DFT results

tetragonal ordered Sn0.5Ge0.5O2 [I-4m2], under an applied pressure of 15 GPa / PET-OMAD-S (machine-learned potential) / volume: 11.2 Å³ per atom
trigonal niobium carbide Nb2C [P-3m1], +2.4% isotropic strain within the (10-10) plane / SevenNet-0 (machine-learned potential) / lowest optical phonon at the zone centre (negative if imaginary): 164.8 cm⁻¹
monoclinic ordered Si0.5Sn0.25Ge0.25 [Cc], uniaxial [001] strain of -2% / GFN1-xTB (tight binding) (remark: without LO-TO splitting) / highest zone-center phonon frequency: 487 cm⁻¹
tetragonal Ba4SbTe2Br [I4/mmm] / vdW-DF-cx / volume: 41.5 Å³ per atom